Computed values

C1 Si5(11$\bar{2}$0) slab (space group P3m1), d$_{slab}$ = 5.4 Å by r²SCAN -> mean density of states in a window of roughly ±0.2 eV centred on E$_{F}$ 0.248 states/eV per atom
omega-phase Hf(0001) slab, d$_{slab}$ = 16.2 Å by LDA -> surface formation energy 1.94 J/m^2
Se2 Te2 W1 Zr1 (space group P3m1), vanadium incorporated on the zirconium sublattice, site fraction 1/4 by rev-vdW-DF2 -> substitution energy E$_{sub}$ 1.29 eV
Si(001) slab, 9.6-Å-thick slab passivated with hydrogen by optB88-vdW -> electron affinity χ 3.72 eV
Mo5 W1(100) slab (space group P2/m), d$_{slab}$ = 5.4 Å by PBEsol -> surface formation energy 3.45 J/m^2
L10 FePt(101) slab, d$_{slab}$ = 13.1 Å by PBEsol -> mean density of states in a window of roughly ±0.2 eV centred on E$_{F}$ 0.821 states/eV per atom, near-E$_{F}$ spin polarization -48.69 %, maximum site-projected spin moment 2.982 Bohr magnetons
chalcopyrite MgSnAs2 (space group I-42d) by PBEsol -> formation energy -0.27 eV atom⁻¹
ordered PbS$_{0.4}$Se$_{0.6}$(110) slab (space group C2/m), d$_{slab}$ = 12.3 Å by LDA -> VBM depth below vacuum 4.84 eV
ZrMo2O8 (space group P-3m1) by r2SCAN+D3(BJ) -> formation energy -2.57 eV atom⁻¹
NiPdCo4S8 (space group F-43m) by PBEsol -> mean atomic volume 14.4 Å3/atom
ordered Ta$_{0.5}$Nb$_{0.5}$Ru(110) slab (space group P4/mmm), d$_{slab}$ = 10.7 Å by PET-MAD-S 1.6 (machine-learned potential) -> surface formation energy 2.60 J/m^2
Hf2GeSi3N8 (space group Pm) by PET-OMat-S (machine-learned potential) (remark: doubtful: the cell and its end members may not have kept one structure) -> E$_{mix}$ (ref. Ge$_{3}$Si$_{3}$N$_{8}$ and Hf$_{3}$Si$_{3}$N$_{8}$, both Pm) -9.188 meV/atom